DFT results

TiTaW2 [Pmmm] / r²SCAN / resistivity at 300 K 16.2 μΩ cm